According to GGA-PBEsol, a CuInP2S6-type monolayer of CuInP2S6 (in a form with the mobile ion in the middle plane, moved towards the other metal, on the polar form's lattice) (remark: not checked against measurements) has an energy relative to the polar form of 197.38 meV per 10-atom cell.